Crystal & System & Method & Remark & Effective correlation energy U (charge 0) [eV] \\
\hline
interstitial H near the amorphous-SiO2-on-amorphous-InGaZnO4 interface (model 2) & d = 0.4 Å from interface 2 into a-SiO2, bonding: 1 O (q = +1), 1 Zn (q = -1) & r2SCAN & one site in one model; the H stays a proton, with its electrons on the stack's own atoms; its depth differs with its charge; the same calculation in HSE06 missed its lab check & -2.33 \\